PaHSeBr (R3m) by r2SCAN+rVV10 => formation enthalpy -1.33 eV atom⁻¹
Tl6RuF12 (P-1) by DFT-r2SCAN => formation enthalpy -1.98 eV atom⁻¹
FeNi6Pt (P4/mmm) by DFT-r2SCAN => formation enthalpy -0.08 eV atom⁻¹
Tb(CH3ON)2(HCO2)3 (C2) by DFT-r2SCAN => formation enthalpy -1.07 eV atom⁻¹